Calculated properties

r²SCAN+rVV10 gives Li5AgAs2 (space group R3m) a formation energy per atom of -0.65 eV atom⁻¹. r2SCAN gives SrFe₂O₄ (space group Cm, monoclinic) a formation energy per atom of -2.14 eV atom⁻¹.